Simulation summary

Compound & Space group & Case & Theory & Result \\
\hline
monoclinic As$_{3}$Sb & Pm, monoclinic & at 0.5 gigapascals & PBEsol & maximum first-shell bond length around arsenic 3.239 Å; volume change -1.063 % \\
orthorhombic LiBiI$_{4}$ & Imma, orthorhombic & +0.5% equibiaxial strain in (001) & HSE06@PBE & theoretical direct gap E$_{g}$,dir 2.634 eV \\
monoclinic W$_{3}$Ta & P2/m, monoclinic & lattice fixed to that of W$_{3}$Mo & r2SCAN & N(E) within ~0.2 eV of E$_{F}$ 0.317 states/eV per atom; average Fermi velocity 8.015 10⁵ m/s \\
hexagonal NbVN$_{2}$ & P-62m, hexagonal & - & r2SCAN & N(E) within ~0.4 eV of E$_{F}$ 0.138 states/eV per atom \\